Calculated properties

PbSb2O6-type SrSb2O6 | PBEsol | lowest optical phonon frequency at Γ (imaginary shown as negative): 125.1 cm-1 | isotropic average of the lattice thermal conductivity tensor at room temperature: 8.796 W/(m K) | in-plane (⊥ c) lattice thermal conductivity at room temperature: 11.07 W/(m K) | c-axis phonon thermal conductivity κph at room temperature: 4.253 W/(m K) | κl,avg (300 K, no isotope scattering): 8.844 W/(m K)
Na3As-type Na3P | PBEsol | lowest optical phonon frequency at Γ (imaginary shown as negative): 87.24 cm-1